Calculated properties

1. PSG with a 1:8 P:Si atomic ratio (modeled as Si$_{32}$P$_{4}$O$_{74}$), reaction P-O + H2O → P-OH + H-O of one molecule with one P-O bond, at one 1.57 Å bond picked as typical, with the attacked P bonded to 4 O, and the leaving O to 1 P and 1 Si at an angle of 132° to the bond: r2SCAN+rVV10 (remark: the glass is a bond-switching model) zero-point energy correction to the pre-reaction complex energy (relative to the free gas and the empty glass) 0.09 eV, zero-point vibrational energy correction to the reaction energy (isolated molecule and bare glass as reactants) 0.10 eV
2. vitreous Si$_{4}$O$_{5}$N$_{2}$, reaction Si-N + HF → Si-F + H-N of one molecule with one Si-N bond, at one 1.84 Å bond picked for a low product, with the attacked Si bonded to 3 O and 1 N, and the leaving N to 3 Si at angles of 110° and 142° to the bond: r2SCAN+rVV10 (remark: a learned potential made the glass) zero-point energy correction to the pre-reaction complex energy (relative to the free gas and the empty glass) 0.08 eV, zero-point vibrational energy correction to the reaction energy (isolated molecule and bare glass as reactants) 0.15 eV
3. amorphous Si$_{28}$B$_{24}$N$_{54}$C$_{8}$H$_{10}$ cell representing SiBCN with 8 at.% H, reaction B-N + H2 → B-H + H-N of one molecule with one B-N bond, at one 1.44 Å bond picked for a low product, with the attacked B bonded to 2 N and 1 C, and the leaving N to 1 H and 2 B at angles of 104° and 114° to the bond: r2SCAN+rVV10 (remark: the glass is a bond-switching model; this glass's gap and easiest reactions may be those of defects) zero-point energy correction to the pre-reaction complex energy (relative to the free gas and the empty glass) 0.12 eV, zero-point vibrational energy correction to the reaction energy (isolated molecule and bare glass as reactants) 0.27 eV
4. vitreous SrTiO$_{3}$, reaction Ti-O + H2O → Ti-OH + H-O of one molecule with one Ti-O bond, at one 1.96 Å bond picked for a low product, with the attacked Ti bonded to 5 O, and the leaving O to 2 Ti and 1 Sr at angles of 103° and 121° to the bond: r2SCAN+rVV10 (remark: a learned potential made the glass; other bonds change too) zero-point energy correction to the pre-reaction complex energy (relative to the free gas and the empty glass) 0.12 eV